Co2IO6 (space group No. 10) by r²SCAN+U => I–O nearest-neighbor distance 1.85 Å, Co–O nearest-neighbor distance 1.92 Å